compound  symmetry  method  result
ordered Sc0.5Al0.5N  R3m  LDA  lattice parameter a 3.222 angstrom; c lattice constant 16.06 angstrom
Zn3Ga2O6  Cm  GGA-PBE  lattice parameter a 5.609 angstrom; cell length b 3.240 angstrom; c lattice constant 14.16 angstrom; ρ 5.619 g/cc; average distance from each atom to its closest neighbor 1.981 angstrom; mean Ga–neighbor distance (5 nearest neighbors) 2.018 angstrom